Computed values

When scheelite-type CaMoO₄ is calculated with PBEsol, the elastic constant C44 is 33.00 GPa, the Poisson's ratio (Hill average) is 0.306, the longitudinal speed of sound in a polycrystal is 5.498 km/s, the transverse speed of sound in a polycrystal is 2.905 km/s and the elastic Debye temperature is 413.4 K. In experiments on it, the C44 is 36.9 GPa (single crystal, 293 K), the Poisson's ratio is 0.29, the longitudinal speed of sound is 5.634 km/s (293 K, Hill average from single-crystal elastic constants), the transverse speed of sound is 3.06 km/s (293 K, Hill average from single-crystal elastic constants) and the Debye temperature is 432.8 K (298 K, from elastic constants, Hill average from single-crystal elastic constants, ultrasonic pulse).
When InAlO₃ [R3̄, No. 148] is calculated with PET-OMat-S (machine-learned potential), the elastic constant C44 is 81.61 GPa, the Poisson's ratio (Hill average) is 0.287, the longitudinal speed of sound in a polycrystal is 7.240 km/s, the transverse speed of sound in a polycrystal is 3.956 km/s and the elastic Debye temperature is 592.7 K.
We ran PET-MAD-S 1.6 (machine-learned potential) on Ga3Al3P2Sb4 [P3m1] and found that its elastic constant C44 is 27.60 GPa, its Poisson's ratio (Hill average) is 0.261, its Vickers hardness (empirical estimate) is 4.945 GPa, its longitudinal speed of sound in a polycrystal is 4.774 km/s, its transverse speed of sound in a polycrystal is 2.716 km/s and its elastic Debye temperature is 302.8 K.
We ran PET-OMAD-S (machine-learned potential) on HfZnIn2 [P4/mmm] and found that its elastic constant C44 is 54.13 GPa, its Poisson's ratio (Hill average) is 0.282, its longitudinal speed of sound in a polycrystal is 3.864 km/s, its transverse speed of sound in a polycrystal is 2.130 km/s and its elastic Debye temperature is 263.3 K.
We ran PET-OMAD-S (machine-learned potential) on MgBe₃S₂Te₂ [R3m, No. 160] and found that its elastic constant C44 is 16.00 GPa, its Poisson's ratio (Hill average) is 0.309, its longitudinal speed of sound in a polycrystal is 4.948 km/s, its transverse speed of sound in a polycrystal is 2.599 km/s and its elastic Debye temperature is 318.4 K.
We ran MACE-MPA-0 (machine-learned potential) on SnSbAsO6 [P312] and found that its elastic constant C44 is 27.78 GPa, its Poisson's ratio (Hill average) is 0.330, its longitudinal speed of sound in a polycrystal is 5.450 km/s, its transverse speed of sound in a polycrystal is 2.744 km/s and its elastic Debye temperature is 380.8 K.
We ran PET-OMat-S (machine-learned potential) on LaIr5Al2 [I4/mmm] and found that its elastic constant C44 is 96.09 GPa, its Poisson's ratio (Hill average) is 0.286, its longitudinal speed of sound in a polycrystal is 4.586 km/s, its transverse speed of sound in a polycrystal is 2.510 km/s and its elastic Debye temperature is 331.1 K.
When TiTaWAl [P4mm] is calculated with PET-OMat-S (machine-learned potential), the elastic constant C44 is 90.31 GPa, the Poisson's ratio (Hill average) is 0.291, the longitudinal speed of sound in a polycrystal is 4.994 km/s, the transverse speed of sound in a polycrystal is 2.711 km/s and the elastic Debye temperature is 352.8 K.